First-principles data

Within r²SCAN+rVV10, Al1 Ni2 O4 (space group I41/amd) is found to have a mean density of states in a window of roughly ±0.4 eV centred on E_F of 0.429 states/eV per atom, a spin polarization around the Fermi energy of 91.78 % and a maximum site-projected spin moment of 1.360 μB.
Within r²SCAN, a silicon-for-aluminum substitution (Si_Al) in Al1 Ga4 Rh1 (space group I4/mcm) (1-in-4 replacement) (remark: doubtful) is found to have a mean density of states in a window of roughly ±0.4 eV centred on E_F of 0.305 states/eV per atom.
Neutral nickel on the molybdenum site (Ni_Mo) (6-fold site) in Mo9 Ni1 Si6 (space group C2) (32-atom supercell) was studied in r²SCAN+rVV10, where its mean density of states in a window of roughly ±0.4 eV centred on E_F equals 0.544 states/eV per atom.
Within rVV10, the neutral tellurium vacancy (V_Te) (site 7 of 7) in Mo3 S1 Te7 Ti1 (space group Pm) (24-atom supercell) is found to have a mean density of states in a window of roughly ±0.4 eV centred on E_F of 0.586 states/eV per atom.